Calculated properties

gold aluminum telluride AuAlTe2 [R3m, no. 160]; SevenNet-0 (machine-learned potential); average volume per atom 31.3 Å³ per atom
RbBC7 [Amm2, no. 38]; HSE06@PBE; calculated electronic band gap 0.67 eV
lithium cadmium oxide LiCdO2 [R-3m, no. 166]; DFT-PBEsol; lattice parameter along the a axis 3.198 Å; lattice parameter c 14.67 Å; mass density 5.801 g/cm3; mean distance to the closest neighbouring atom 2.195 Å; minimum nearest-neighbour distance 2.174 Å
lithium bismuth iodide LiBiI4 [Imma, no. 74], (110) face, 12.5 Å film; hybrid DFT (HSE06); ionization energy 6.93 eV
Hf3TiSi2C6 [P31m, no. 157]; DFT (LDA); average volume per atom 12.7 Å³ per atom
Cd6Mg5HgS6Te6 [P31m, no. 157]; PET-OMat-S+D3(BJ) (machine-learned potential); aggregate shear-wave velocity VS 1.630 km/s; Debye characteristic temperature from elastic data 178.4 K
zinc tin nitride ZnSnN2 [P-6m2, no. 187], (11-20) face, 3.6 Å film; DFT-PBEsol; mean distance to the closest neighbouring atom 2.019 Å; geometric slab thickness excluding atomic radii 2.005 Å; minimum nearest-neighbour distance 1.976 Å
Si2GeN4 [P1, no. 1], In_Ge center (site 2 of 4), 1 in 4; DFT-PBE; lattice parameter along the a axis 5.828 Å; b-axis lattice constant 8.033 Å; lattice parameter c 8.066 Å; mean distance between the dopant and its 4 nearest neighbours 2.052 Å; change in cell volume per atom 3.109 %